Calculated properties

According to PBEsol, intermetallic AgNiPdSn in #156 has a near-Fermi-level density of states (DOS, window half-width ≈ 0.4 eV) of 0.477 states/eV per atom.
According to LDA, potassium metaniobate in #38 has a theoretical energy gap of 2.12 eV.